Computed values

r²SCAN shifted to the HSE06 gap predicts that BaAg2S2 (Pnma) has a refractive index at long wavelengths of 2.62, an electronic permittivity of 6.86, a refractive index at 589 nm of 2.88, a birefringence at long wavelengths of 0.109, a birefringence at 589 nm of 0.405 and an onset of direct absorption at 1 per μm of 1.46 eV.
r2SCAN gives CuSi64 (R-3m) a volume of 20.0 Å³/atom.
r²SCAN+rVV10 gives HfGeTe₄ (No. 36) an elastic constant (C11) of 92.5 GPa, an elastic constant (C12) of 14.8 GPa, an elastic constant (C13) of 14.7 GPa, an elastic constant (C22) of 31.4 GPa, an elastic constant (C23) of 14.6 GPa and an elastic constant (C33) of 77.6 GPa.
r2SCAN predicts that Y₂Ba₃H₂O₅ (No. 44) has an energy above hull of 4 meV/atom, a cohesive energy of 5.48 eV/atom and a density of 5.01 g/cm³.
r2SCAN predicts that Pt₂Pd (No. 139) has a volume of 15.2 Å³/atom.
r²SCAN shifted to the HSE06 gap predicts that AlScCO (No. 166) has a refractive index at long wavelengths of 2.62, an electronic permittivity of 6.85, a refractive index at 589 nm of 2.87, a birefringence at long wavelengths of 0.105, a birefringence at 589 nm of 0.163 and an onset of direct absorption at 1 per μm of 2.93 eV.
r²SCAN+rVV10 shifted to the HSE06 gap predicts that (C₂H₆OS)(CHBr₃) (No. 9) has a refractive index at 589 nm (at 34° from c) of 1.68, a refractive index at 589 nm (along b) of 1.80 and a refractive index at 589 nm (at 30° from a) of 1.82.
r²SCAN+rVV10 predicts that tin-119 Mössbauer spectra of C₁₄H₁₄Cl₂Sn (No. 15) has an isomer shift against CaSnO3 or SnO2 (Sn) of 1.77 mm/s, a quadrupole splitting (Sn) of 3.31 mm/s, a field gradient Vzz (Sn) of -39.4 ×10²¹ V/m² and a field gradient's asymmetry (Sn) of 0.29.
r2SCAN gives Au₂Ag₃Pd (No. 191) a plasma frequency of 6.31 eV, a rms Fermi velocity of 9.57 ×10⁵ m/s, a resistivity times mean free path of 12.1 ×10⁻¹⁶ Ω m², a lowest plasma frequency of 5.21 eV, a highest plasma frequency of 8.07 eV and a resistivity times mean free path along best axis of 7.38 ×10⁻¹⁶ Ω m².
r2SCAN gives Ga₃Sr₈N₈ (No. 12) a bulk modulus of 60 GPa.
r2SCAN gives pyrochlore Tc₂Eu₂O₇ an absorption of a small sphere in water (400 to 700 nm) of 5.5 μm²/μm³ and an absorption of a small sphere in water (700 to 1350 nm) of 3.9 μm²/μm³.
r2SCAN gives Cd₄Ag₃ (No. 71) a wavelength (dip in reflectance) of 520 nm and a reflectance (dip in reflectance) of 70 %.
r²SCAN shifted to the HSE06 gap predicts that ZnAl2Se4 (I-42m) has an onset of direct absorption at 1 per μm of 3.15 eV, a calculated onset above band gap of 0.08 eV, an onset of direct absorption at 10 per μm of 4.12 eV, a direct absorption at 589 nm of 0.00 per μm and an efficiency of an ideal solar cell 0.5 μm thick by direct absorption of 3.0 %.
r²SCAN+rVV10 predicts that C₁₆H₂₂N₈NiO₁₀ (No. 2) has a field gradient Vzz (Ni) of 1.69 ×10²¹ V/m², a field gradient's asymmetry (Ni) of 0.36, a quadrupole coupling size (Ni) of 6.61 MHz and a highest NQR line (Ni) of 3.38 MHz.
r2SCAN predicts that GaRu₃Nb₂ (No. 65) has a plasma frequency of 3.47 eV, a rms Fermi velocity of 3.29 ×10⁵ m/s, a resistivity times mean free path of 15.2 ×10⁻¹⁶ Ω m², a lowest plasma frequency of 1.72 eV, a highest plasma frequency of 4.51 eV and a resistivity times mean free path along best axis of 9.12 ×10⁻¹⁶ Ω m².
r²SCAN+U+rVV10 gives CoFe2Br8 (C2/m) an energy above hull of 52 meV/atom and a density of 4.13 g/cm³.
r2SCAN gives ordered Hf₁.₅Zr₀.₅Ge (No. 42) a nearest neighbours (Ge–Ge) of 2.66 Å, a nearest neighbours (Hf–Ge) of 2.83 Å and a nearest neighbours (Zr–Ge) of 2.84 Å.
r²SCAN + spin-orbit coupling predicts that Ba2MoO5 (I4mm) has a valence spin splitting of 1 meV and a conduction spin splitting of 0.00 meV.
r2SCAN predicts that Sc2MgZrN (P4/mmm) has a states at the Fermi level of 0.41 per eV per atom.
r²SCAN+rVV10 predicts that Ca3SbP (Pmmn) has a mean Bader basin volume (Ca) of 15.6 Å³, a mean Bader basin volume (Sb) of 55.5 Å³ and a mean Bader basin volume (P) of 40.7 Å³.
r2SCAN predicts that ScNiPdAl (F-43m) has a permittivity at 633 nm (ε1) of -2.7 and a permittivity at 633 nm (ε2) of 8.2.
r2SCAN predicts that Mo₂TaTi₂ (No. 166) has a nearest neighbours (Mo–Mo) of 2.61 Å, a nearest neighbours (Ti–Mo) of 2.69 Å and a nearest neighbours (Ta–Mo) of 2.80 Å.
r²SCAN+U predicts that MnNaRb₂O₄ (No. 11) has a magnetisation of 0.17 T.
HSE06 gives VGaMgO₄ (No. 74) a calculated least direct gap of 3.28 eV.